At the HSE06 hybrid DFT level, a two-dimensional structure of FeMnI4 (remark: not the ground state) shows a max. atomic spin moment ms of 4.564 Bohr magnetons.

At the PBE+U level, CrMn6CdO12 (R-3, #148) shows a max. atomic spin moment ms of 3.990 Bohr magnetons.